DFT results

At the r2SCAN+rVV10 level, the LaTaO₄(001)/rhombohedral MoS₂(0001) interface shows an interfacial work of separation of 0.377 J/m^2, a minimum interfacial distance of 2.92 angstrom and an interfacial dipole of -0.137 eV.
At the r2SCAN+rVV10 level, the CdF₂(110)/SnO₂(110) interface, lattice match 3 shows an interfacial work of separation of 1.46 J/m^2, a minimum interfacial distance of 2.03 angstrom and an interfacial dipole of -2.52 eV.
At the r2SCAN+rVV10 level, the Ru₂Si(001)/TiN(100) interface shows an interfacial work of separation of 2.32 J/m^2, a minimum interfacial distance of 1.82 angstrom and a work function difference (Ru₂Si minus TiN) of 1.91 eV.
At the r2SCAN+rVV10 level, the Cu(111)/Li₃P(101̄0) interface, lattice match 2 (remark: this method failed a lab check: work of separation) shows an interfacial work of separation of 1.08 J/m^2.
According to r2SCAN+rVV10, the TaO₂(100)/Al₄C₃(0001) interface has a minimum interfacial distance of 1.87 angstrom and an interfacial dipole of 1.45 eV.
At the r2SCAN+rVV10 level, I41md NbP(001) on C2/m In2Ge2O7(010) shows a minimum interfacial distance of 2.17 angstrom and an interfacial dipole of -0.0429 eV.
According to r2SCAN+rVV10 with HSE06 band edges, a Sr₂Nb₂O₇(010)/Si(100) heterostructure has a valence band lineup (Sr₂Nb₂O₇ measured from Si) of -3.35 eV and a conduction band lineup (Sr₂Nb₂O₇ measured from Si) of -0.419 eV.
At the r2SCAN+rVV10 level, the BAs(100)/MgO(100) interface shows an interfacial work of separation of 1.02 J/m^2, a minimum interfacial distance of 1.55 angstrom and an interfacial dipole of 2.76 eV.
At the r2SCAN+rVV10 with HSE06 band edges level, an YOI/ZrNI van der Waals heterostructure (remark: this method failed a lab check: barrier for holes) shows a valence band lineup (ZrNI measured from YOI) of 1.49 eV.
At the r2SCAN+rVV10 level, the Na(100)/Cu₃Au(100) interface shows an interfacial work of separation of 1.35 J/m^2, a minimum interfacial distance of 2.74 angstrom and a work function difference (Na minus Cu₃Au) of -2.25 eV.
According to r2SCAN+rVV10, the WO₃(001)/Ba₃GeO(010) interface has an interfacial work of separation of 2.08 J/m^2, a minimum interfacial distance of 1.99 angstrom and an interfacial dipole of 4.06 eV.
According to r2SCAN+rVV10, the LiTa₃O₈(110)/ZnTe(110) interface has an interfacial work of separation of 0.327 J/m^2, a minimum interfacial distance of 2.00 angstrom and an interfacial dipole of 0.283 eV.
According to HSE06 with r2SCAN's spin-orbit shift, a SnSb₂Te₄/Bi₂Te₃ van der Waals heterostructure (remark: unreliable, as it has next to no gap) has a calculated band gap E_g of SnSb₂Te₄ of 0.585 eV.
At the r2SCAN+rVV10 level, the cubic ZnS(110)/BaSrTi₂O₆(100) [perovskite (110)] interface shows an interfacial work of separation of 0.983 J/m^2, a minimum interfacial distance of 2.02 angstrom and an interfacial dipole of 1.83 eV.
According to r2SCAN+rVV10, the orthorhombic SrZrO₃(010)/LiH(100) interface has an interfacial work of separation of 1.17 J/m^2, a minimum interfacial distance of 1.95 angstrom and an interfacial dipole of -0.0880 eV.
At the r2SCAN+rVV10 level, the TaC(100)/SiC(110) (F4̄3m) interface shows a minimum interfacial distance of 1.53 angstrom and an interfacial dipole of -1.39 eV.